Computed values

CoFCl in P2₁/m, monoclinic, freestanding sheet, 1 layer
functional: sX-LDA
IP: 8.60 eV

CrNb₃C₄ in Pm3̄m, cubic
functional: PBEsol+DMFT
computed band gap Eg: 0.00 eV